DFT results

Fe3CoPd3Ni5 in Pmm2 by EAM (force field) → shear modulus (Hill average) 52.10 GPa, Young's modulus (Hill average) 140.2 GPa, Poisson's ratio (Hill average) 0.346, longitudinal speed of sound in a polycrystal 4.826 km/s, transverse speed of sound in a polycrystal 2.344 km/s, elastic Debye temperature 340.2 K
KCuVN2 in P-4m2, uniaxial strain ε = +1% along [110] by DFT-PBEsol → density of states within about 0.2 eV of the Fermi level 0.391 states/eV per atom, spin polarisation near the Fermi level 47.07 %, largest spin moment on one atom 0.868 μB, energy relative to the unstrained cell 0.852 meV/atom, uniaxial stress, positive in tension 2.112 GPa
Fe in I4/mmm, +3.38% [110]/[001] shear strain by DFT-PBE → density of states within about 0.4 eV of the Fermi level 1.274 states/eV per atom, largest spin moment on one atom 1.571 μB, energy relative to the unstrained cell 6.451 meV/atom, shear stress 5.587 GPa; vs experiment: unstrained Fe (fcc, Fm-3m): ordered moment 0.7 μB (for Fe, metastable fcc phase)
AgAs2 in Pnnm by DFT-PBE → volume 23 Å³ per atom